According to r2SCAN with semicore states, an O atom (bonded to 1 In, 2 Ga and 1 Zn at 1.84 to 2.35 Å) in low-density amorphous structure of InGaZnO$_4$ at 4.75 grams per cubic centimetre (defect-free, melt-quenched sample 6) (remark: such values missed their lab check; a learned potential made the glass) has a quadrupole coupling C_Q of ¹⁷O of -3.55 MHz.